## lanthanum yttrium oxide LaYO4 [Cm, no. 8]
DFT (r2SCAN) results
mean distance from the La site to its 7 nearest neighbours: 2.475 Å

## LaO2 [C2/m]
DFT (r2SCAN) results
mean distance from the La site to its 7 nearest neighbours: 2.507 Å